Calculated properties

Crystal & System & Functional & Remark & ⁷¹Ga quadrupole coupling constant (C_Q) [MHz] & η (EFG) \\
\hline
low-density amorphous InGaZnO$_{4}$ (4.75 g/cm³) & Ga atom (bonded to 4 O at 1.77 to 1.89 Å), defect-free, melt-quenched sample 3 & r2SCAN & such values missed their lab check; a learned potential made the glass & -22.3 & 0.60 \\